{"formula": "monoclinic In₂Ga₂N₃Sb", "sg": "Pm", "xc": "PET-OMat-S (machine-learned potential)", "polycrystalline shear modulus in the Voigt-Reuss-Hill approximation [GPa]": 37.84, "isotropic Young's modulus in the Voigt–Reuss–Hill (VRH) scheme [GPa]": 99.40, "Hill-averaged Poisson ratio": 0.314, "longitudinal wave speed c_L in a polycrystal [km/s]": 4.707, "polycrystalline transverse sound velocity [km/s]": 2.453, "θ_D from elastic constants [K]": 314.2}
{"formula": "tetragonal Cs₂GeCl₂Br₂", "sg": "I4/mmm", "xc": "SevenNet-0 (machine-learned potential)", "polycrystalline shear modulus in the Voigt-Reuss-Hill approximation [GPa]": 3.96, "isotropic Young's modulus in the Voigt–Reuss–Hill (VRH) scheme [GPa]": 10.91, "elastic stiffness coefficient c11 [GPa]": 34.28, "elastic stiffness coefficient c12 [GPa]": 10.25, "elastic stiffness coefficient c13 [GPa]": 6.39, "elastic stiffness coefficient c33 [GPa]": 22.63}
{"formula": "rhombohedral Hg₇Se₆Te", "sg": "R3m", "xc": "DFT (PBEsol)", "polycrystalline shear modulus in the Voigt-Reuss-Hill approximation [GPa]": 14.00, "isotropic Young's modulus in the Voigt–Reuss–Hill (VRH) scheme [GPa]": 38.39, "elastic stiffness coefficient c11 [GPa]": 73.47, "elastic stiffness coefficient c12 [GPa]": 40.16, "elastic stiffness coefficient c13 [GPa]": 35.20, "elastic stiffness coefficient c33 [GPa]": 79.17}
{"formula": "V2MoIr", "sg": "P4/mmm", "xc": "MACE-MPA-0 (machine-learned potential)", "polycrystalline shear modulus in the Voigt-Reuss-Hill approximation [GPa]": 93.22, "isotropic Young's modulus in the Voigt–Reuss–Hill (VRH) scheme [GPa]": 247.5, "elastic stiffness coefficient c11 [GPa]": 365.3, "elastic stiffness coefficient c12 [GPa]": 149.5, "elastic stiffness coefficient c13 [GPa]": 194.3, "elastic stiffness coefficient c33 [GPa]": 345.4}
{"formula": "TiW3CN3", "sg": "P-6m2", "xc": "PET-OMAD-S (machine-learned potential)", "polycrystalline shear modulus in the Voigt-Reuss-Hill approximation [GPa]": 215.9, "isotropic Young's modulus in the Voigt–Reuss–Hill (VRH) scheme [GPa]": 536.5, "elastic stiffness coefficient c11 [GPa]": 589.5, "elastic stiffness coefficient c12 [GPa]": 194.6, "elastic stiffness coefficient c13 [GPa]": 204.8, "elastic stiffness coefficient c33 [GPa]": 761.9}
{"formula": "orthorhombic SiSO", "sg": "I2₁2₁2₁", "xc": "DFT (PBEsol)", "polycrystalline shear modulus in the Voigt-Reuss-Hill approximation [GPa]": 25.56, "isotropic Young's modulus in the Voigt–Reuss–Hill (VRH) scheme [GPa]": 59.96, "max. Γ phonon freq. (computed cell) [1/cm]": 955.2, "Hill-averaged Poisson ratio": 0.173, "longitudinal wave speed c_L in a polycrystal [km/s]": 5.295, "polycrystalline transverse sound velocity [km/s]": 3.330}
{"formula": "AgCd2InSe4", "sg": "I-42m", "xc": "DFT (PBEsol)", "polycrystalline shear modulus in the Voigt-Reuss-Hill approximation [GPa]": 14.88, "isotropic Young's modulus in the Voigt–Reuss–Hill (VRH) scheme [GPa]": 40.82, "elastic stiffness coefficient c11 [GPa]": 64.51, "elastic stiffness coefficient c12 [GPa]": 47.51, "elastic stiffness coefficient c13 [GPa]": 47.15, "elastic stiffness coefficient c33 [GPa]": 63.76}
{"formula": "orthorhombic CoBiS", "sg": "Pmn2₁", "xc": "PET-OMat-S (machine-learned potential)", "polycrystalline shear modulus in the Voigt-Reuss-Hill approximation [GPa]": 56.34, "isotropic Young's modulus in the Voigt–Reuss–Hill (VRH) scheme [GPa]": 143.0, "Hill-averaged Poisson ratio": 0.269, "longitudinal wave speed c_L in a polycrystal [km/s]": 4.445, "polycrystalline transverse sound velocity [km/s]": 2.497, "θ_D from elastic constants [K]": 313.5}